Formula, Theory, Remark, "E_f (vs. BH3(g), H2(g)) [eV]"
B2(ads) on RhAl(110) with Al/Rh termination, rev-vdW-DF2, this method missed its lab check, -0.60